Calculated properties

Q: What does BEEF-vdW on rev-vdW-DF2 geometries give for an ordered monolayer of the sulfonic acid C6H6O3S (R-SO3H → RSO3* + ½ H2, R = phenyl) on bare Pt(111) (3.75 molecules per nm², 1 per cell) (remark: this kind of calculation missed its lab check; such changes were mostly too negative; includes a rearrangement of the surface)?
A: The work function shift ΔΦ on coating is -2.51 eV.

Q: What does DD-RSH-CAM give for interstitial Si in GaAlSb2 (space group P-4m2) (an ordered alloy)?
A: The shortest Si–Ga bond length, q = 0 is 2.35 Å, the shortest Si–Ga bond length, q = -1 is 2.37 Å and the shortest Si–Ga bond length, q = -2 is 2.34 Å.

Q: What does r2SCAN molecular dynamics give for the recoil ejection of SiF2 from the surface of α-cristobalite SiO2(101) with 4.9 F per nm², then modified (O replaced by 2 F: 0.6 per nm²) (kick along the outward normal to the group SiF2 as a whole, which has 2 Si-O bonds to the surface and whose Si lies 1.00 Å below the highest atom, 1.63 nm² cell at 0 K, one trajectory after a recoil of 17.87 eV, the departing fragment being the kicked atoms with any ligands that hung on them, less any that have broken away)?
A: The force opposing the fragment's departure at 7.52 fs is 8.90 eV/Å, the force opposing the fragment's departure at 15.42 fs is 9.79 eV/Å, the force opposing the fragment's departure at 26.15 fs is 9.58 eV/Å, the force opposing the fragment's departure at 43.38 fs is 4.61 eV/Å and the force opposing the fragment's departure at 78.43 fs is -1.48 eV/Å.

Q: What does DD-RSH-CAM give for Pd on Ga's site in zinc-blende GaP (space group F-43m)?
A: The shortest Pd–P bond length, q = -2 is 2.31 Å, the magnitude of the Pd displacement from its lattice site for defect charge -2 is 0.05 Å, the shortest Pd–P bond length, q = -3 is 2.27 Å and the magnitude of the Pd displacement from its lattice site for defect charge -3 is 0.03 Å.